First-principles data

Formula & Space group & Theory & Result \\
\hline
Cd₃Na₂O₄ & #12 & DFT-r2SCAN & mean Bader charge (Na) 0.85 e; mean Bader charge (Cd) 1.17 e; mean Bader charge (O) -1.30 e \\
CeLiCsCl₅ & #15 & DFT-HSE06 & sizes of the largest moments within atomic spheres (Ce) 0.98 μB \\
Tl₆Si₂O₇ & #147 & DFT-r2SCAN & distance to the next valence band 0.37 eV \\
Ag2ZrF8 & P-3m1 & r2SCAN shifted to the HSE06 gap & refractive index at long wavelengths 2.11; electronic permittivity 4.45; refractive index at 589 nm 2.58; birefringence at long wavelengths 1.239; birefringence at 589 nm 2.113; Abbe number 1.8 \\
C₇H₁₃CoN₁₂ & #2 & r2SCAN + spin-orbit coupling & valence spin splitting 0.00 meV; valence spin splitting coefficient α 0.00 eV Å; conduction spin splitting 0.00 meV; conduction spin splitting coefficient α 0.00 eV Å \\
Cs₂W₃O₁₂Te & #173 & r2SCAN shifted to the HSE06 gap & onset of direct absorption at 1 per μm 4.20 eV; calculated onset above band gap 0.11 eV; onset of direct absorption at 10 per μm 4.94 eV; direct absorption at 589 nm 0.00 per μm; efficiency of an ideal solar cell 0.5 μm thick by direct absorption 0.0 % \\
TlGaMo2O8 & P-3m1 & DFT-r2SCAN & electrons per atom (filled shells, Ga 4p) 0.7; band centre from the valence band top (filled shells, Ga 4p) -4.33 eV; electrons per atom (filled shells, Mo 4d) 3.4; band centre from the valence band top (filled shells, Mo 4d) -3.56 eV; electrons per atom (filled shells, O 2p) 4.8; band centre from the valence band top (filled shells, O 2p) -1.91 eV \\
ZrFeGe2 & P4/nmm & DFT-r2SCAN & mean spins with what they induce (Fe) 2.83 μB \\
GaAu₄Ag₂ & #12 & DFT-r2SCAN & electrons per atom (filled shells, Ag 4d) 9.9; band centre from the Fermi level (filled shells, Ag 4d) -4.55 eV; electrons per atom (filled shells, Au 5d) 9.7; band centre from the Fermi level (filled shells, Au 5d) -4.57 eV; electrons per atom (filled shells, Ga 4s) 1.3; band centre from the Fermi level (filled shells, Ga 4s) -7.07 eV \\
AuPd₃Ca & #74 & DFT-r2SCAN & width of hyperbolic range 0.00 eV; mean interband ε2 from 800 to 2500 nm 27 \\
Fe₂Zr₂GeSiC & #8 & DFT-r2SCAN & field gradient Vzz (C) -1.53 ×10²¹ V/m²; field gradient's asymmetry (C) 0.45 \\
NiMnO2F2 & P2/c & r2SCAN+U & field gradient Vzz (F) -9.85 ×10²¹ V/m²; field gradient's asymmetry (F) 0.89 \\